First-principles data

[PBEsol ΔSCF on HSE06 geometries] orthorhombic-phase (100) Hf0.5Zr0.5O2 on top of a-SiO2, Zr atom (bonded to 6 O at 2.10 to 2.30 Å and 1 Cl at 2.42 Å; bonded to the added Cl; 1.7 Å into the orthorhombic Hf0.5Zr0.5O2 from the interface) at an O vacancy with added Cl (charge 0; spin moment 1 μB; 0.6 Å into the orthorhombic Hf0.5Zr0.5O2 from the interface) in a stack (remark: atoms' shifts narrowly missed their lab check; one small model of the interface; the alloy is an ordered stand-in): initial-state part of the Zr 3d shift (relative to the mean line inside the orthorhombic Hf0.5Zr0.5O2 without the defect) = -0.69 eV, final-state (screening) part of the Zr 3d shift (relative to the mean line inside the orthorhombic Hf0.5Zr0.5O2 without the defect) = -0.70 eV
[r2SCAN ΔSCF] ordered Hf0.5Zr0.5O2 (space group Pc, #7), oxygen vacancy complexed with substitutional lanthanum on the hafnium site (VO–LaHf), polar orthorhombic phase, Hf and Zr in alternate (001) planes, charge -3, on the O site with 2 Hf at 2.04 to 2.13 Å and 1 Zr at 2.17 Å, atom: Zr with 6 O at 2.07 to 2.58 Å, 2.0 Å from the defect (remark: such values missed their lab check, which had only other elements): initial-state part of the Zr 3d shift (relative to the perfect crystal) = -1.24 eV
[r2SCAN ΔSCF] α-Al2O3 (space group R-3c), Si on Al's site next to Zr on Al's site, charge -2, atom: Zr with 6 O at 1.99 to 2.25 Å, part of the defect (remark: such values missed their lab check, which had only other elements): initial-state part of the Zr 3d shift (relative to Zr on Al's site at charge +1) = -2.91 eV